Simulation summary

α-quartz SiO2, Ge–F complex (Ge_Si–F_i), charge -1, atom: Ge with 4 O at 1.78 to 1.83 Å and 1 F at 1.84 Å, part of the defect by r2SCAN ΔSCF (remark: such values missed their lab check) => Ge 2p XPS chemical shift vs. Ge on the Si site (q = 0) -1.62 eV, Ge 2p BE shift due to initial-state effects, relative to the Ge-on-Si defect at q = 0 -1.61 eV, core-hole screening contribution to the Ge 2p binding-energy shift with respect to substitutional Ge_Si with charge 0 -0.01 eV
gaseous RhH(CO)4, name: tetracarbonylhydridorhodium by ωB97X-D3(BJ) => ZPE 1.092 eV
Si-terminated C49 TiSi2(110) with a flat, clean surface, cut with its top layer 0.40 Å above the next (Si) layer, primitive surface cell by PBEsol + Boltzmann transport (remark: the same calculation in r2SCAN missed its lab check on pure metals) => surface diffuseness 1 − p (0 = fully specular) 0.823, resistivity increase due to surface scattering times film thickness, per surface, for thick films, averaged over the direction of current flow 44.80 μΩ cm nm, Δρ·d per surface, thick-film limit, I ∥ [001] 24.18 μΩ cm nm, Δρ·d per surface, thick-film limit, I ∥ [1-10] 65.44 μΩ cm nm, degree of diffuse electron scattering 1 - p without relaxation (0 when purely specular) 0.812, dρ/d(1/t) per surface in the thick-film limit for specularity parameter p = 0 54.47 μΩ cm nm
InP, interstitial In (In_i), charge +2, spin 1/2, about Td symmetry, nucleus: In with 4 P at 2.54 to 2.64 Å, 5.26 Å from the atom with the most spin, mean of 4 alike by PBEsol on HSE06 geometries => net spin within the atom's Voronoi cell 0.052 electrons
loss of one Cl atom from adsorbed Al(C2H5)Cl2 to the Al/Rh-terminated RhAl(110) surface, leaving Al(C2H5)Cl* and Cl* by rev-vdW-DF2 (remark: this method puts whole depositions too far uphill) => reaction energy relative to isolated adsorbed species, without coadsorbate interactions -0.04 eV
normal Si-Si bond in the near-interface region of SiO2 on (110)-oriented Si (model 2), 1.8 Å into the Si from interface 2, at a site bonded to 1 O + 3 Si, Fermi level at the VBM of Si by HISS (remark: one site in one model; not checked against measurements) => formation energy from the neutral site as built, charge 0 0.00 eV
loss of one H atom from adsorbed CHC(C)OH to the Rh(211) surface, leaving CHC(C)O* and H* by harmonic transition-state theory on optB88-vdW//rev-vdW-DF2 (remark: the same calculation in rev-vdW-DF2 missed its lab check on barriers) => log10 of the forward rate coefficient in s⁻¹ at 200 °C 6.1, log10 of the forward rate coefficient in s⁻¹ at 300 °C 7.3, log10 of the forward rate coefficient in s⁻¹ at 400 °C 8.1, log₁₀(k_−1/s⁻¹), reverse step, per site with θ = 1 for each reacting adsorbate, T = 300 °C 7.0
GaP, La on the Ga site (LaGa), uncharged defects, concentration 1×10^20 cm^-3 by HSE06 (partly with r2SCAN force constants) + T-matrix and Boltzmann transport (remark: the same calculation in r2SCAN missed its lab check; from a small supercell, whose images affect the defect strongly) => ⟨τph-def⁻¹⟩ at 0.5 THz (IFC perturbation only) 0.17 ns⁻¹, ⟨τph-def⁻¹⟩ at 1 THz (IFC perturbation only) 6.2 ns⁻¹, ⟨τph-def⁻¹⟩ at 1.5 THz (IFC perturbation only) 440 ns⁻¹, ⟨τph-def⁻¹⟩ at 2 THz (IFC perturbation only) 41 ns⁻¹, ⟨τph-def⁻¹⟩ at 3 THz (IFC perturbation only) 79 ns⁻¹
gas-phase dissociative ionization e⁻ + 4-MeC6H4NH2 → C7H7 (SMILES Cc1cc[c]cc1) + NH2⁺ + 2 e⁻, parent molecule: 4-methylaniline by PBE0-D3(BJ)//ωB97X-D3(BJ) => thermochemical threshold at 0 K 15.51 eV
hydroxylated m-HfO2(-111) with terminal and bridging OH coverages of 2.3 and 2.3 nm⁻², C atom (in C6H16HfN2; bonded to 3 H and N; C-N 1.47 Å) of the adsorbed product of the step O-H* + O-Hf(NEtMe)3* → (O)2Hf(NEtMe)2* + HNEtMe (earlier: Hf(NEtMe)4 binds at O-H and loses NEtMe as HNEtMe), adsorbed at an areal density of 0.76/nm² by r2SCAN ΔSCF on r2SCAN+rVV10 geometries (remark: its lab check passed, but had no case like this; the product may have lower forms) => C 1s core ionization energy (relative to the vacuum level of the surface with no adsorbate, calibrated using one experimental peak) 289.78 eV
AlN [P63mc], (10-10) cleavage through a layer of interstitial H, hexagonal wurtzite, hydrogen sheet concentration 3.24 atoms per nm² or 1 for every 2 primitive 2D cells, uncharged cell, split between atomic planes spaced 1.79 Å, each surface exposing both Al and N by r2SCAN+rVV10 on r2SCAN geometries (remark: not checked against measurements; may depend on the slab's thickness) => change in relaxed work of separation per H atom (bulk-to-surface segregation energy, negative if embrittling) -3.18 eV, relative change in relaxed work of separation with respect to the pure crystal -31.5 %, energy per unit cross-sectional area to cleave into two relaxed surfaces 3.59 J m-2
α-AuSe, r2SCAN-optimized geometry with lattice parameters b < c < a by PBEsol (remark: without dispersion, so weakly bound layers or chains may lie too far apart) => resistivity-mean free path product ρλ in the constant-λ approximation (from the orientationally averaged conductivity) 90.2 ×10⁻¹⁶ Ω m²
H2O on OH-terminated hexagonal La2O3(0001) with 10.0 OH per square nanometre, coverage 0.83 × 10¹⁴ cm⁻², molecular state by ωB97M-V//r2SCAN+rVV10 (remark: not checked against measurements; one of several forms of this termination; the surface is metastable, as it has a lower form) => adsorption energy (negative if bound) -0.85 eV
fluorosilicate glass (SiOF) with 7% F (modelled as Si36F8O68), reaction Si-O + HCl → Si-Cl + H-O of one molecule with one Si-O bond, at one 1.62 Å bond picked as typical, with the attacked Si bonded to 4 O, and the leaving O to 2 Si at an angle of 142° to the bond by PBE0-D3(BJ) on r2SCAN+rVV10 geometries (remark: the same calculation in r2SCAN+rVV10 missed its lab check on reaction energies; the glass is a bond-switching model) => ΔEr with respect to the isolated gas molecule and the empty glass host (exothermic if < 0) 1.03 eV
a-Si3N4 slab terminated by NH2 (4.3 nm⁻²) and NH (4.3 nm⁻²), reaction N-H* + BCl3 → N-BCl2* + HCl, 1.16 nm² surface unit cell, gas-phase pressure of 10 Pa by transition-state theory on r2SCAN+rVV10 (remark: this method missed its lab check on sticking probabilities; includes a surface proton's move; its edge-sharing tetrahedra may be unusually reactive; one patch of a glass that a learned potential made; the adsorbed by-product has given its proton to another atom; the slab has a lower form) => log10 of the net turnover frequency in s⁻¹ at 150 °C, neglecting competing reactions 3.2, log10 of the net turnover frequency in s⁻¹ at 250 °C, neglecting competing reactions 4.3, log10 of the net turnover frequency in s⁻¹ at 350 °C, neglecting competing reactions 4.3, log10 of the net turnover frequency in s⁻¹ at 450 °C, neglecting competing reactions 4.3
the gas-phase reaction BCl2(NiPr2) → BHCl2 + iPrN=CMe2 by PBE0-D3(BJ) => absolute value of the TS imaginary frequency 349 1/cm, C-H distance of the breaking bond at the TS 1.837 angstrom, B-N distance of the breaking bond at the TS 1.579 angstrom, RTS(B-H) for bond formation 1.246 angstrom